Calculated properties

ordered Mg₀.₅Cd₀.₅S₀.₅Se₀.₅ in No. 31, (100) slab, thickness t = 10.4 Å; GGA-PBEsol; surface energy per unit area: 0.4 J m-2